We ran DFT-PBEsol on Hf2Ir2Co2ZnIn in P-4m2 (remark: doubtful) and found that its energy of mixing from HfIrCoIn and HfIrCoZn in the F-43m structure is 8.523 meV/atom.
When Hf4Ir4Co4ZnIn3 in P-43m is calculated with DFT-r2SCAN (remark: doubtful: it includes the strain energy of another functional's geometry), the energy of mixing from HfIrCoIn and HfIrCoZn in the F-43m structure is 2.863 meV/atom.